First-principles data

DFT (r2SCAN) gives TiV3Pt8 intermetallic [Amm2, no. 38] a crystallographic density Dx of 16.46 g/cm³, a signed distance to the hull of all other phases (positive above) of 70 meV per atom, an atomisation energy per atom of 6.00 eV atom⁻¹ and a density of states at the Fermi energy of 0.73 per eV per atom.
DFT (r2SCAN) predicts that CeGeO4 (cerium(IV) germanate) [I4_1/a, no. 88] has a crystallographic density Dx of 6.35 g/cm³, a signed distance to the hull of all other phases (positive above) of 26 meV per atom and an atomisation energy per atom of 5.94 eV atom⁻¹.
DFT (r2SCAN) gives BaIr2P4 (barium iridium phosphide) [I4/mmm, no. 139] a crystallographic density Dx of 8.08 g/cm³, a signed distance to the hull of all other phases (positive above) of 154 meV per atom, an atomisation energy per atom of 5.06 eV atom⁻¹ and a density of states at the Fermi energy of 0.31 per eV per atom.
DFT (r2SCAN) gives Ba2Sc2O5 (barium scandium oxide) [Pbcm, no. 57] a crystallographic density Dx of 5.03 g/cm³, a signed distance to the hull of all other phases (positive above) of 33 meV per atom and an atomisation energy per atom of 6.33 eV atom⁻¹.
r2SCAN+rVV10 predicts that Sb2P2TeO8(PO4)2(P2O7) [R-3] has a crystallographic density Dx of 3.86 g/cm³, a signed distance to the hull of all other phases (positive above) of 49 meV per atom and an atomisation energy per atom of 4.87 eV atom⁻¹.
DFT (r2SCAN) predicts that Y7As3Se6 [P-31m, no. 162] has a crystallographic density Dx of 5.00 g/cm³, a signed distance to the hull of all other phases (positive above) of 7 meV per atom and an atomisation energy per atom of 5.34 eV atom⁻¹.
r2SCAN+rVV10 gives KSc24Te27 (potassium scandium telluride) [P-62m, no. 189] a crystallographic density Dx of 5.26 g/cm³, a signed distance to the hull of all other phases (positive above) of 24 meV per atom, an atomisation energy per atom of 4.65 eV atom⁻¹ and a density of states at the Fermi energy of 0.54 per eV per atom.
r2SCAN+rVV10 gives ScZrRh2SbTe [P-4m2] a crystallographic density Dx of 7.97 g/cm³, a signed distance to the hull of all other phases (positive above) of 8 meV per atom and an atomisation energy per atom of 5.68 eV atom⁻¹.
DFT (r2SCAN) predicts that Mg3IrO6 (magnesium iridium oxide) [Ia-3, no. 206] has a crystallographic density Dx of 5.63 g/cm³, a signed distance to the hull of all other phases (positive above) of 40 meV per atom and an atomisation energy per atom of 4.98 eV atom⁻¹.
DFT (r2SCAN) predicts that Ni2CuZn intermetallic [P4/mmm, no. 123] has a crystallographic density Dx of 9.09 g/cm³, a signed distance to the hull of all other phases (positive above) of 28 meV per atom, an atomisation energy per atom of 3.77 eV atom⁻¹ and a density of states at the Fermi energy of 0.62 per eV per atom.
r2SCAN+rVV10 gives IrNb3Mo2Te8 (iridium niobium molybdenum telluride) [P1, no. 1] a crystallographic density Dx of 7.54 g/cm³, a signed distance to the hull of all other phases (positive above) of 61 meV per atom, an atomisation energy per atom of 4.70 eV atom⁻¹ and a density of states at the Fermi energy of 0.31 per eV per atom.
r2SCAN+rVV10 gives SnZn8S8Cl4 [P-42m, no. 111] a crystallographic density Dx of 3.82 g/cm³, a signed distance to the hull of all other phases (positive above) of 21 meV per atom and an atomisation energy per atom of 3.24 eV atom⁻¹.
r2SCAN+U predicts that W2Bi4TeO15 [C2/c, no. 15] has a crystallographic density Dx of 8.87 g/cm³ and a signed distance to the hull of all other phases (positive above) of 2 meV per atom.
r2SCAN+rVV10 predicts that caesium-I has a crystallographic density Dx of 1.88 g/cm³, an atomisation energy per atom of 0.78 eV atom⁻¹ and a density of states at the Fermi energy of 1.203 per eV per atom. Experiment gives Cs (Im-3m) a density of 1.873 g/cm³ (bcc, 293.2 K) and a cohesive energy of 18.8 kcal/mol, or 0.815 eV per atom (0 K).
r2SCAN+rVV10 gives CsSeS [P-1, no. 2] a crystallographic density Dx of 3.84 g/cm³, a signed distance to the hull of all other phases (positive above) of 49 meV per atom and an atomisation energy per atom of 3.01 eV atom⁻¹.
DFT (r2SCAN) predicts that Pd2ZnCdSm4O12 [P-1, no. 2] has a crystallographic density Dx of 7.92 g/cm³ and a signed distance to the hull of all other phases (positive above) of 15 meV per atom.
DFT (r2SCAN) predicts that InAlB2O6 [C2, no. 5] has a crystallographic density Dx of 4.53 g/cm³, a signed distance to the hull of all other phases (positive above) of 66 meV per atom and an atomisation energy per atom of 6.08 eV atom⁻¹.
r2SCAN+rVV10 gives Hg4Zn3BeSe8 (mercury zinc beryllium selenide) [P222_1, no. 17] a crystallographic density Dx of 6.93 g/cm³, a signed distance to the hull of all other phases (positive above) of 24 meV per atom and an atomisation energy per atom of 2.63 eV atom⁻¹.
r2SCAN+rVV10 predicts that GdIn7Se20 [P21] has a crystallographic density Dx of 5.27 g/cm³, a signed distance to the hull of all other phases (positive above) of 76 meV per atom and an atomisation energy per atom of 3.29 eV atom⁻¹.
DFT (r2SCAN) predicts that Mg2Ti3Nb4N9 (magnesium titanium niobium nitride) [Fm-3m, no. 225] has a crystallographic density Dx of 6.26 g/cm³, a signed distance to the hull of all other phases (positive above) of 157 meV per atom, an atomisation energy per atom of 6.23 eV atom⁻¹ and a density of states at the Fermi energy of 0.43 per eV per atom.
DFT (r2SCAN) gives NaGdGe28Te6Se24 [P1] a crystallographic density Dx of 5.39 g/cm³, a signed distance to the hull of all other phases (positive above) of 80 meV per atom and an atomisation energy per atom of 3.37 eV atom⁻¹.
DFT (r2SCAN) predicts that Th4Co2Si5 [Cmmm] has a crystallographic density Dx of 8.47 g/cm³, an atomisation energy per atom of 5.84 eV atom⁻¹ and a density of states at the Fermi energy of 0.58 per eV per atom.
r2SCAN+rVV10 gives CaSnAs (calcium tin arsenide) [P4/nmm, no. 129] a crystallographic density Dx of 4.84 g/cm³, a signed distance to the hull of all other phases (positive above) of -13 meV per atom, an atomisation energy per atom of 3.79 eV atom⁻¹ and a density of states at the Fermi energy of 0.24 per eV per atom.
r2SCAN+D4 gives SbAs7S6 [Pm, no. 6] a crystallographic density Dx of 3.59 g/cm³ and a signed distance to the hull of all other phases (positive above) of 30 meV per atom.
DFT (r2SCAN) predicts that MnSrSiO5 [P-1, no. 2] has a crystallographic density Dx of 4.59 g/cm³ and an atomisation energy per atom of 5.73 eV atom⁻¹.
DFT (r2SCAN) predicts that YCo intermetallic [P6_3/mmc, no. 194] has a crystallographic density Dx of 5.36 g/cm³, a signed distance to the hull of all other phases (positive above) of -19 meV per atom, an atomisation energy per atom of 4.54 eV atom⁻¹ and a density of states at the Fermi energy of 0.54 per eV per atom.
DFT (r2SCAN) gives Ti3SnC2 MAX phase [P63/mmc] a crystallographic density Dx of 5.97 g/cm³, a signed distance to the hull of all other phases (positive above) of -16 meV per atom, an atomisation energy per atom of 6.32 eV atom⁻¹ and a density of states at the Fermi energy of 0.33 per eV per atom. Measurements on it find a density of 5.95 g/cm³ (theoretical density from lattice parameters).
rev-vdW-DF2 predicts that TaOI2 [C2/m, no. 12] has a crystallographic density Dx of 6.93 g/cm³ and a signed distance to the hull of all other phases (positive above) of -16 meV per atom.
r2SCAN+rVV10 predicts that K2Pd3Ge3 (potassium palladium germanide) [P4/nmm, no. 129] has a crystallographic density Dx of 5.86 g/cm³, a signed distance to the hull of all other phases (positive above) of 68 meV per atom, an atomisation energy per atom of 3.79 eV atom⁻¹ and a density of states at the Fermi energy of 0.38 per eV per atom.
DFT (r2SCAN) gives Cu2SiTe3 [Cc, no. 9] a crystallographic density Dx of 5.73 g/cm³, a signed distance to the hull of all other phases (positive above) of 23 meV per atom and an atomisation energy per atom of 3.32 eV atom⁻¹. Experimentally, Cu2SiTe3 (phase not stated) has a density of 5.47 g/cm³.
DFT (r2SCAN) gives BeMg2AsBrCl2 [P-3m1, no. 164] a crystallographic density Dx of 3.10 g/cm³, a signed distance to the hull of all other phases (positive above) of 14 meV per atom and an atomisation energy per atom of 3.43 eV atom⁻¹.
r2SCAN+rVV10 gives Ca2MgCrN4 (calcium magnesium chromium nitride) [I-4, no. 82] a crystallographic density Dx of 3.32 g/cm³, a signed distance to the hull of all other phases (positive above) of 133 meV per atom and an atomisation energy per atom of 4.64 eV atom⁻¹.